{"formula": "O⁻ formation from gas-phase PdO by electron attachment with loss of atomic Pd", "xc": "B2GP-PLYP-D3(BJ)//ωB97X-D3(BJ)", "remark": "not checked against measurements", "0 K thermochemical threshold energy [eV]": 0.68}
{"formula": "gas-phase dissociative electron attachment e⁻ + BH2(NEt2) → BH(NEt2)⁻ + H", "xc": "ωB97M-V//ωB97X-D3(BJ)", "remark": "not checked against measurements", "0 K thermochemical threshold energy [eV]": 4.58}
{"formula": "gas-phase dissociative ionization e⁻ + CuCp(NMe3) → Cu(NMe3)⁺ + Cp + 2 e⁻", "xc": "PBE0-D3(BJ)//ωB97X-D3(BJ)", "remark": "not checked against measurements", "0 K thermochemical threshold energy [eV]": 8.73}
{"formula": "gas-phase ion-pair formation e⁻ + IrMe3 → IrMe2⁺ + CH3⁻ + e⁻", "xc": "CCSD(T)//ωB97X-D3(BJ)", "remark": "not checked against measurements; includes a large, rough spin-orbit shift", "0 K thermochemical threshold energy [eV]": 10.60}
{"formula": "gas-phase dissociative ionization e⁻ + Zn(NMe2)2 → Zn(NMe2)⁺ + NMe2 + 2 e⁻", "xc": "ωB97M-V//ωB97X-D3(BJ)", "remark": "not checked against measurements", "0 K thermochemical threshold energy [eV]": 10.24}
{"formula": "gas-phase dissociative electron attachment e⁻ + RuCp(SiH3)(CO) → RuCp(CO) + SiH3⁻", "xc": "PBE0-D3(BJ)//ωB97X-D3(BJ)", "remark": "not checked against measurements", "0 K thermochemical threshold energy [eV]": 2.08}
{"formula": "gas-phase EI fragmentation CH2=CHCN + e⁻ → [CH2CCN]⁺ + H + 2e⁻", "case": "parent molecule: acrylonitrile", "xc": "PBE0-D3(BJ)//ωB97X-D3(BJ)", "0 K thermochemical threshold energy [eV]": 13.64}
{"formula": "the gas-phase dissociative electron attachment e⁻ + ZrCp2 → ZrCp⁻ + Cp", "xc": "ωB97M-V//ωB97X-D3(BJ)", "remark": "not checked against measurements; spin-contaminated", "0 K thermochemical threshold energy [eV]": 4.28}
{"formula": "gas-phase reaction e + Ni(OH)2 → OH⁺ + Ni(OH) + 2e", "xc": "CCSD(T)//ωB97X-D3(BJ)", "remark": "not checked against measurements; spin-contaminated", "0 K thermochemical threshold energy [eV]": 17.14}
{"formula": "gas-phase reaction e + RuCl2(CO) → CO⁺ + RuCl2 + 2e", "xc": "ωB97M-V//ωB97X-D3(BJ)", "remark": "not checked against measurements", "0 K thermochemical threshold energy [eV]": 15.35}
{"formula": "the gas-phase dissociative electron attachment e⁻ + SnF2(OH) → SnF(OH) + F⁻", "xc": "r2SCAN-D4//ωB97X-D3(BJ)", "remark": "not checked against measurements", "0 K thermochemical threshold energy [eV]": -0.39}
{"formula": "gas-phase dissociative ionization e⁻ + AlMe2(OtBu) → AlMe2⁺ + OtBu + 2 e⁻", "xc": "B2GP-PLYP-D3(BJ)//ωB97X-D3(BJ)", "remark": "not checked against measurements", "0 K thermochemical threshold energy [eV]": 11.23}
{"formula": "electron-impact cracking of Hf(SiH3)Cl3 gas to HfCl3⁺ + SiH3 + 2e⁻", "xc": "CCSD(T)//ωB97X-D3(BJ)", "remark": "not checked against measurements", "0 K thermochemical threshold energy [eV]": 10.45}
{"formula": "dissociative attachment of a free electron to ReOF4 (gas phase, products ReOF3⁻ and F)", "xc": "B2GP-PLYP-D3(BJ)//ωB97X-D3(BJ)", "remark": "not checked against measurements", "0 K thermochemical threshold energy [eV]": 1.77}
{"formula": "reaction SiHCl2I(g) + e⁻ → SiCl2I⁺(g) + H(g) + 2e⁻", "xc": "CCSD(T)//ωB97X-D3(BJ)", "remark": "not checked against measurements", "0 K thermochemical threshold energy [eV]": 11.36}
{"formula": "gas-phase ion-pair formation e⁻ + ZnCl(hmds) → ZnCl⁻ + hmds⁺ (rearranged) + e⁻", "case": "hmds: bis(trimethylsilyl)amido", "xc": "B2GP-PLYP-D3(BJ)//ωB97X-D3(BJ)", "remark": "not checked against measurements", "0 K thermochemical threshold energy [eV]": 7.48}
{"formula": "gas-phase DEA reaction Ti(SiH3)Cl3 + e⁻ → Ti(SiH3)Cl2 + Cl⁻", "xc": "ωB97M-V//ωB97X-D3(BJ)", "remark": "not checked against measurements; unsure, as CCSD(T) disagrees", "0 K thermochemical threshold energy [eV]": 0.56}
{"formula": "gas-phase dissociative ionization e⁻ + Mg(NH2)(OiPr) → Mg(NH2)⁺ + OiPr + 2 e⁻", "xc": "CCSD(T)//ωB97X-D3(BJ)", "remark": "not checked against measurements", "0 K thermochemical threshold energy [eV]": 11.39}
{"formula": "gas-phase dissociative ionization e⁻ + InCl2(OtBu) → InCl(OtBu)⁺ + Cl + 2 e⁻", "xc": "r2SCAN-D4//ωB97X-D3(BJ)", "remark": "not checked against measurements", "0 K thermochemical threshold energy [eV]": 11.08}
{"formula": "gas-phase dissociative electron attachment e⁻ + PhNHMe → C6H6N (SMILES [NH]c1ccccc1) + CH3⁻", "case": "parent molecule: N-methylaniline", "xc": "ωB97M-V//ωB97X-D3(BJ)", "remark": "not checked against measurements", "0 K thermochemical threshold energy [eV]": 3.06}
{"formula": "the gas-phase dissociative ionization e⁻ + GeCl2(OH)2 → GeCl2(OH)⁺ + OH + 2 e⁻", "xc": "ωB97M-V//ωB97X-D3(BJ)", "remark": "not checked against measurements", "0 K thermochemical threshold energy [eV]": 12.45}
{"formula": "gas-phase dissociative ionization e⁻ + n-C3F7I → CF2ICF2 + CF3⁺ + 2 e⁻", "case": "parent molecule: heptafluoro-1-iodopropane", "xc": "r2SCAN-D4//ωB97X-D3(BJ)", "0 K thermochemical threshold energy [eV]": 12.58}
{"formula": "gas-phase ion-pair formation e⁻ + (SiMe2OMe)2O → CH3Si(O)(CH3)OCH3⁻ + SiMe2(OMe)⁺ + e⁻", "case": "parent molecule: 1,3-dimethoxytetramethyldisiloxane", "xc": "B2GP-PLYP-D3(BJ)//ωB97X-D3(BJ)", "remark": "not checked against measurements", "0 K thermochemical threshold energy [eV]": 8.88}
{"formula": "gas-phase dissociative ionization e⁻ + OsMe → Os⁺ + CH3 + 2 e⁻", "xc": "PBE0-D3(BJ)//ωB97X-D3(BJ)", "remark": "not checked against measurements", "0 K thermochemical threshold energy [eV]": 10.80}